Crystal, Symmetry, System, Method, Remark, Mean electron mass [electron masses], lab value
BiAsF₁₀, "P4/m, no. 83", -, PBE+D3, -, 1.46, -
Be₂LaYO₅, "Cc, no. 9", -, revTPSS, doubtful, 1.93, -
CuAg₃I₄, "P4̄3m, no. 215", -, r2SCAN meta-GGA, -, 0.19, -
PbCdHgZn₃Se₆, "Cm, no. 8", -, GGA-PBE, -, 0.29, -
LiBaB₃S₆, "Cc, no. 9", -, GGA-PBE, -, 1.57, -
Bi₄Sb₄S₆Te₃Se₃, "Pm, no. 6", -, PBE+D3(BJ), doubtful: the gap is so narrow that the bands may be inverted, 0.19, -
Mo₂TeSSe₂, -, 2D form, GLLB-SC, -, 0.47, -
SnSiGe₂O₈, "C2, no. 5", -, GGA-PBEsol, -, 0.53, -
LaTaN₂F₂, "Cmc2₁, no. 36", -, GGA-PBE, -, 1.41, -
HfZrSn₂S₈, "Pm, no. 6", -, optB88-vdW, -, 0.74, -
AlB₂P₃, "I4̄m2, no. 119", -, GGA-PBE, doubtful, 0.36, -
PbGeSi₄N₈, "Pm, no. 6", -, PBE+D3(BJ), -, 0.60, -
Cs2SnPbCl3Br3, Pm, -, DFT-LDA, -, 0.21, -
CdCl₂, "R3̄m, no. 166", "2D form, 3-layer slab", r2SCAN meta-GGA, -, 0.40, -
Cd₈Zn₄Se₃S₅Te₄, "P1, no. 1", -, PBE+D3, -, 0.10, -
MgCdZn₄O₆, "P3, no. 143", -, GGA-PBEsol, -, 0.16, -
CdSnO3, R32, -, GGA-PBE, -, 0.14, -
ZrSiC₂, "P6₃mc, no. 186", -, GGA-PBE, -, 0.21, -
LuScTaNbO8, P2, -, GGA-PBE, doubtful, 2.99, -
Na2Li2Ta3NbO12, R3, -, GGA-PBE, doubtful, 1.05, -
Bi₂TaNbO₈, "Pm, no. 6", -, TPSS, -, 1.10, -
Tl₂Ti₂AsPSe₁₀, "Cm, no. 8", -, GGA-PBE, doubtful, 1.04, -
β-GaSe, P63/mmc, -, GLLB-SC, -, 0.14, "electron mass 0.5 m_e (hexagonal, in the basal plane)"
WSTe, "R3m, no. 160", "2D form, layer number N = 1", PBE+D3(BJ), -, 0.62, -